DFT results

Within B2GP-PLYP-D3(BJ)//ωB97X-D3(BJ), the gas-phase dissociative electron attachment e⁻ + GeMe3I → GeMe2I⁻ + CH3 (remark: not checked against measurements) is found to have a thermodynamic threshold energy at 0 K of 1.12 eV.